First-principles data

a single W adatom on one layer of pseudomorphic Au on W(110) by transition-state theory on PBEsol with r2SCAN+rVV10's prefactor (remark: not checked against measurements; the adatom is metastable, as it's lower once it enters or rearranges the surface; functionals disagree on its spin; the added element's arrangement is assumed; the prefactor is assumed, and may be tenfold off) → rate per path of the adatom exchange mechanism with a surface-layer atom at 25 °C 4.2e+07 s⁻¹, rate per path of the adatom exchange mechanism with a surface-layer atom at 100 °C 3.7e+08 s⁻¹, rate per path of the adatom exchange mechanism with a surface-layer atom at 250 °C 4.5e+09 s⁻¹, rate per path of the adatom exchange mechanism with a surface-layer atom at 400 °C 1.8e+10 s⁻¹
single Mo adatom on Cu(111) with Au in a quarter of its top layer by transition-state theory on PBEsol with r2SCAN+rVV10's prefactor (remark: not checked against measurements; the added element's arrangement is assumed; the prefactor is assumed, and may be tenfold off) → rate per path of the adatom exchange mechanism with a surface-layer atom at 25 °C 0.0020 s⁻¹, rate per path of the adatom exchange mechanism with a surface-layer atom at 100 °C 2.0 s⁻¹, rate per path of the adatom exchange mechanism with a surface-layer atom at 250 °C 5400 s⁻¹, rate per path of the adatom exchange mechanism with a surface-layer atom at 400 °C 420000 s⁻¹